Simulation summary

[HSE06 on r2SCAN geometries] indium gallium oxide (amorphous, 1 In per 5 Ga), O atom (bonded to 1 In and 2 Ga; 2.99 Å from the defect) at an O vacancy holding two H (charge 0; as two H on metals; the missing O was bonded to 3 Ga; nearest metals Ga at 1.9 Å, Ga at 2.0 Å, Ga at 2.1 Å, Ga at 3.7 Å and Ga at 3.9 Å) (remark: such values missed their lab check; a learned potential made the glass): ¹⁷O quadrupole coupling constant (C_Q) = 5.61 MHz
[r2SCAN+rVV10] (001)-oriented anatase-phase TiO2 with HCl adsorbed on its previously bare surface at an areal density of 5.5 nm⁻², surface unit cell of 1.28 nm² (remark: a rebuilt layer, which a real surface needn't reach; the starting surface has a lower form): mean net atomic charge (Bader) of added Cl with 1 Ti neighbours = -0.64 e, average Cl–Ti bond length of added Cl bonded to 1 Ti = 2.400 Å
[r2SCAN + T-matrix and Boltzmann transport] 3C-SiC in F-43m, interstitial P, charge +1, no free-carrier scattering (remark: this method missed its lab check on dopants that give free carriers; the defect's scattering is probably a little low; may not be converged in the phonon mesh; rough, as it's largely extrapolated to long waves): lattice thermal conductivity at 300 K for a defect concentration of 1 × 10²¹ cm⁻³ = 68.6 W/(m·K)
[rev-vdW-DF2] β-Si3N4(0001) with 6.0 OH and 6.0 NH per nm², band of the O-H stretch of hydrogen-bonded OH bonded to Si (4 modes per cell) at the reacting site before the step O-H* + Hf(NMe2)4 → O-Hf(NMe2)3* + HNMe2, 1.5 nm² cell (remark: such values missed their lab check in r2SCAN+rVV10): harmonic band position averaged over modes with intensities as weights = 3443 cm-1
[r2SCAN] a regular Si-Si bond with added F near the interface of Si4O5N2 on Si(001), 0.1 Å into the amorphous Si4O5N2 from interface 2 (remark: one site in one model; a lower state of another sort isn't counted; its depth differs with its charge; not checked against measurements): binding energy of F relative to a free F atom (positive if bound), charge state 0 before and after binding = 3.97 eV, binding energy Eb with respect to a free F atom (EF at Si mid-gap, Eb > 0 if bound) = 3.97 eV
[transition-state theory on HSE06-D3(BJ)//r2SCAN+rVV10] hydroxylated bixbyite Y2O3(111) with 3.1 bridging OH/nm², reaction O-Y(MeCp)2* + H2O → O-Y(MeCp)(OH)* + MeCpH (co-reactant's ligand exchange; following O-H* + Y(MeCp)3 → O-Y(MeCp)2* + MeCpH; the grafted Y is bonded to one O and one OH of the surface), surface cell area 1.94 nm² (remark: r2SCAN+rVV10 missed its lab check on barriers; the barrier may be largely the molecule's release from another site; the products lie above the transition state): log10(k/s⁻¹) from the adsorbed state at 400 °C = 6.0
[PBEsol on r2SCAN geometries] an extra Co atom in amorphous Ta3N5, mean over cells' lowest sites (remark: not checked against measurements; a learned potential made the glass): (3+/+) thermodynamic transition level above the valence band edge = 1.01 eV
[RPBE on r2SCAN geometries] HfC (hafnium carbide) in Fm-3m, Zn diffusing by the vacancy mechanism, occupying the Hf lattice site, associated with a missing Hf atom (remark: the same calculation in r2SCAN missed its lab check): Q at fixed vacancy concentration = 2.77 eV